Compound  Case  Theory  Remark  Segregation energy relative to a substitutional site in bulk Cu (negative = favorable segregation) [eV]
Bi at the Σ19 (331)[1-10] symmetric tilt grain boundary in fcc Cu  substituting for Cu on the boundary plane, one solute atom per 1.11 nm²  DFT-r2SCAN  this method missed its lab check  -0.94